Computed values

When Ga2TeSe [P-3m1] is calculated with r2SCAN+D3(BJ), the hole mass (harmonic mean over directions) is 0.205 m_e.

When In2NAs [P3m1, no. 156] is calculated with DFT-PBE, the density of states within about 0.4 eV of the Fermi level is 0.147 states/eV per atom.

When HfSiO4 [P2] is calculated with DFT-PBEsol, the density is 4.549 g/cm³, the mean distance to the nearest neighbour is 1.709 Å, the lattice constant a is 5.580 Å, the lattice constant b is 5.762 Å, the lattice constant c is 9.345 Å and the β of the conventional cell is 99.55 °. When HfSiO4 (hafnon, zircon type, I41/amd) is measured, the density is 7 g/cm³.

When Mg2SiGeP4 [I-4, no. 82] is calculated with DFT-PBEsol, the longitudinal speed of sound in a polycrystal is 6.534 km/s, the transverse speed of sound in a polycrystal is 3.418 km/s and the elastic Debye temperature is 410.6 K.

We ran DFT-PBEsol on a neutral K vacancy in K2TiF6 [P-3m1] (27-atom cell) and found that its net spin moment of the cell is 1 μB and its largest spin moment on one atom is 0.091 μB.

When a sheet of Sn2GeSSe5 [Cm] (1 layer) is calculated with DFT (LDA) (remark: doubtful: it includes the strain energy of another functional's geometry), the formation energy is -0.24 eV per atom.

When a neutral Se vacancy (V_Se) (site 2 of 3) in HfSSe [P3m1, no. 156] (supercell of 36 atoms) is calculated with PBE+D3(BJ) (remark: doubtful: the moment doesn't fit the electron count, so bands are partly filled on this k-mesh), the calculated gap between filled and empty levels is 0.000 eV.

We ran DFT-PBE on a neutral Cu vacancy (V_Cu) in CoCu [R-3m, no. 166] (supercell of 32 atoms) and found that its density of states within about 0.4 eV of the Fermi level is 0.976 states/eV per atom, its spin polarisation near the Fermi level is -62.11 %, its net spin moment of the cell is 24.26 μB and its largest spin moment on one atom is 1.566 μB.

When Ti2Nb2C3N [I4/mmm, no. 139] is calculated with DFT-PBEsol, the calculated band gap is 0.00 eV.

When a (001)-oriented surface of Mn [P4132, no. 213] (thickness t = 5.9 Å) is calculated with DFT-PBE (remark: doubtful), the work function is 4.47 eV. In the lab, Mn (bcc) shows a work function of 4.1 eV.

We ran r2SCAN+D3(BJ) on Hg3Zn3Se3Te2S [P31m, no. 157] and found that its volume is 26.8 Å³ per atom.

When TiNbCo4 [F-43m, no. 216] is calculated with DFT-PBE, the density of states within about 0.4 eV of the Fermi level is 1.527 states/eV per atom, the spin polarisation near the Fermi level is -11.27 % and the largest spin moment on one atom is 0.431 μB.

We ran DFT (LDA) on a sheet of SnTiSe4 and found that its work function is 6.03 eV.

We ran PBE+D3(BJ) on a 2D sheet of SnHgSe2 [Cm, no. 8] (3L) and found that its electron affinity is 4.79 eV.

When SmMn2Si2 [I4/mmm] is calculated with DFT (r2SCAN), the largest spin moment on one atom is 5.376 μB.

We ran revPBE+D3 on a sheet of Sb2Te3 [R-3m] (3 layers) and found that its ionization potential is 4.60 eV.